lone Mo ad-atom on Cu(110) by transition-state theory on RPBE with r²SCAN+rVV10's prefactor (remark: the same calculation in r2SCAN+rVV10 missed its lab check on barriers; the adatom is metastable, as it's lower once it enters or rearranges the surface; functionals disagree on its spin; the prefactor is assumed, and may be tenfold off; only a scale, as the barrier is under 3 kT) => rate per path of exchange with a surface atom (400 °C) 9.7e+10 s⁻¹
NbSi2(10-12) slab with one Ge atom substituted at the Nb site 0.7 Å below its Si-terminated surface, structural relaxation displaces germanium from the site by rev-vdW-DF2 (remark: this method missed its lab check on pure metals; a host atom moved far off its site) => substitution energy (Ge taken from solid Ge, Nb returned to solid Nb) 1.87 eV, segregation energy (from the like site 4.1 Å deep, negative if this site is favored) -2.41 eV
Ir (Fm-3m), free-standing 0.67 nm thick (111) film, 3 atomic layers, 300 K, current along [1-21] by r2SCAN meta-GGA (remark: not checked against measurements) => ballistic conductance per width (Fermi level shifted by -0.2 eV) 17.9 G₀/nm, ballistic conductance per width (Fermi level shifted by -0.1 eV) 17.6 G₀/nm, ballistic conductance per width (Fermi level shifted by +0.1 eV) 17.5 G₀/nm, ballistic conductance per width (Fermi level shifted by +0.2 eV) 16.7 G₀/nm
a-InGaZnO4, O atom (neighbours Ga at 1.93 Å (which has 4 O), Zn at 1.95 Å (5 O), Ga at 1.97 Å (5 O)), sample 4, generated by quenching, no defect introduced, smeared by 1 eV, energy axis anchored to the peak position measured for ZnO by LAK with a full core hole on r²SCAN geometries (remark: not checked against measurements; a learned potential made the glass) => peak cross-section of the O K-edge absorption (1st of 4 peaks) 1.05 Mb, peak cross-section of the O K-edge absorption (2nd of 4 peaks) 0.66 Mb, peak cross-section of the O K-edge absorption (3rd of 4 peaks) 0.64 Mb, peak cross-section of the O K-edge absorption (4th of 4 peaks) 0.51 Mb
a-Al2O3 slab with 7.2 surface OH per nm², reaction O-H* + IiPr → O* and (IiPr·H)* (IiPr = 1,3-diisopropylimidazol-2-ylidene), 2.22 nm² surface unit cell, gas-phase pressure of 10 Pa by transition-state theory on HSE06-D3(BJ)//r²SCAN+rVV10 (remark: r2SCAN+rVV10 missed its lab check on sticking probabilities; no saddle was found; one patch of a glass that a learned potential made; the path is probably at a poor site; the slab has a lower form) => log10 of the forward rate per site in s⁻¹, ignoring the reverse reaction (250 °C) 4.3
the reaction Co(NO)* → Co* + NO* on Co/Si-terminated CoSi(100) precovered with 15.4 Si per nm², 1.17 nm² cell by harmonic transition-state theory on RPBE//rev-vdW-DF2 (remark: the surface itself rearranges; the layer rearranges into a higher form than its reference, and a lower one may exist; the program warned about an electronic state) => log10 of the backward rate constant in s⁻¹ (300 °C, per site at unit coverages) 1.1
amorphous In-Ga-Zn oxide (In:Ga:Zn = 10:1:1), O atom (bonded to 4 In; 3.81 Å from the defect) at an O vacancy holding one H (charge +1; as H on metal; the missing O was bonded to 4 In; nearest metals In at 2.1 Å, In at 2.2 Å, In at 2.3 Å, In at 2.6 Å and In at 3.5 Å) by LAK on r²SCAN geometries (remark: such values missed their lab check; a learned potential made the glass) => quadrupole coupling C_Q of ¹⁷O 2.81 MHz
a-HfO2 surface, F surface density 6.7 nm⁻², reaction Hf* + F* + Sn(acac)2(g) → Hf(acac)* + SnF(acac)(g) at a top Hf atom (originally bonded to 5 F and 1 O), A = 1.19 nm² per surface cell by r²SCAN+rVV10 (remark: not checked against measurements; a state may be metastable; one patch of a glass that a learned potential made; the surface is metastable, as it has a lower form) => reaction energy of the ligand's uptake -0.67 eV